Computed values

Formula  Symmetry  Functional  Result
In6LaPd6  Immm, no. 71  r2SCAN meta-GGA  electrons per atom (filled shells, La 5d) 2.3; band centre from the Fermi level (filled shells, La 5d) -2.56 eV; electrons per atom (filled shells, La 4f) 0.2; band centre from the Fermi level (filled shells, La 4f) -1.83 eV; electrons per atom (filled shells, Pd 4d) 9.3; band centre from the Fermi level (filled shells, Pd 4d) -3.11 eV
rubidium rhodizonate (RbC3O3)  C2/m, no. 12  r2SCAN shifted to the HSE06 gap  refractive index at long wavelengths 2.31; electronic permittivity 5.33; refractive index at 589 nm 2.46; birefringence at long wavelengths 1.037; birefringence at 589 nm 1.972; onset of direct absorption at 1 per μm 1.55 eV
CaInIrZn  Cmc21, no. 36  r2SCAN meta-GGA  resistivity times mean free path along worst axis 50.1 ×10⁻¹⁶ Ω m²
In3TaZr4  I4/mmm, no. 139  r2SCAN meta-GGA  plasma frequency 1.87 eV; rms Fermi velocity 2.92 ×10⁵ m/s; resistivity times mean free path 43.0 ×10⁻¹⁶ Ω m²; lowest plasma frequency 1.68 eV; highest plasma frequency 1.95 eV; resistivity times mean free path along best axis 38.5 ×10⁻¹⁶ Ω m²